Computed values

Formula; Theory; Remark; Formation energy (against CH4(g), H2O(g) and H2(g)) [eV]
CHCHCHCO on the (0001) surface of ruthenium; r2SCAN+rVV10//rev-vdW-DF2; the same calculation in rev-vdW-DF2 missed its lab check; 3.72